Within rev-vdW-DF2//r²SCAN+rVV10, the ligand transfer F* + CH3COOH → CH3COO* + HF, which hands CH3COO to a top Si atom (originally bonded to 3 O and 1 F) on α-cristobalite SiO2(101) with 4.9 F per nm² (1.63 nm² cell) (remark: r2SCAN+rVV10 missed its lab check on barriers) is found to have a forward activation barrier starting from the adsorbed reactant of 0.93 eV, a TS energy relative to separated reactants of 0.51 eV, a reverse barrier from the adsorbed products of 0.48 eV and a maximum energy climb along the path through desorption, from any state to a later one of 0.93 eV.